{"formula": "Ra3Mn2O8", "sg": "R-3m", "xc": "r²SCAN+U", "electron mass (in the ab plane) [m_e]": 2.5, "electron mass (along c) [m_e]": 6.8}
{"formula": "Fe5Rh", "sg": "Cmmm", "xc": "r2SCAN", "colour CIELAB (L*)": 80, "colour CIELAB (a*)": 0.00, "colour CIELAB (b*)": 5, "colour CIELAB (C*)": 5}
{"formula": "HgCd2F6", "sg": "P42/mnm", "xc": "r2SCAN", "mean electron mass [electron masses]": 0.45}
{"formula": "HgInTeI", "sg": "P3m1", "xc": "r²SCAN+rVV10", "nearest neighbours (Hg–In) [Å]": 2.66, "nearest neighbours (In–Te) [Å]": 2.84, "nearest neighbours (Hg–I) [Å]": 3.02}
{"formula": "LaCu2In2", "sg": "I4/mmm", "xc": "r2SCAN", "electrons per atom (filled shells, La 5d)": 2.1, "band centre from the Fermi level (filled shells, La 5d) [eV]": -1.97, "electrons per atom (filled shells, La 4f)": 0.1, "band centre from the Fermi level (filled shells, La 4f) [eV]": -1.49, "electrons per atom (filled shells, Cu 3d)": 9.7, "band centre from the Fermi level (filled shells, Cu 3d) [eV]": -2.98}
{"formula": "palladium ditelluride", "sg": "Cmce", "xc": "r²SCAN+rVV10", "resistivity times mean free path along worst axis [×10⁻¹⁶ Ω m²]": 27.2}
{"formula": "Ga4Sb2O9", "sg": "Pbam", "xc": "r2SCAN", "electrons per atom (filled shells, Sb 5p)": 1.5, "band centre from the valence band top (filled shells, Sb 5p) [eV]": -3.36, "electrons per atom (filled shells, O 2p)": 5.0, "band centre from the valence band top (filled shells, O 2p) [eV]": -2.94}
{"formula": "BaMg2In3", "sg": "Cmcm", "xc": "r2SCAN", "permittivity at 633 nm (ε1)": -10, "permittivity at 633 nm (ε2)": 27}
{"formula": "Fe2Ge", "sg": "I4/mmm", "xc": "r2SCAN", "net moment [μB per atom]": 1.75}
{"formula": "Ba2YCu5S6", "sg": "C2/m", "xc": "r2SCAN", "electron mass (along b) [m_e]": 0.36, "electron mass (at 2° from a) [m_e]": 0.82, "electron mass (at 2° from the normal to the ab plane) [m_e]": 18}
{"formula": "SrCaAgGa", "sg": "F-43m", "xc": "r2SCAN", "mean Bader basin volume (Sr) [Å³]": 20.1, "mean Bader basin volume (Ca) [Å³]": 15.9, "mean Bader basin volume (Ag) [Å³]": 35.1, "mean Bader basin volume (Ga) [Å³]": 37.3}
{"formula": "TiVRh6", "sg": "P4/mmm", "xc": "r2SCAN", "energy of formation [eV per atom]": -0.55}